Simulation summary

SeO₂ (space group No. 26), ε_biax = -1.5% in the (100) plane by HSE06+D3 → strain perpendicular to the (100) plane 0.139 %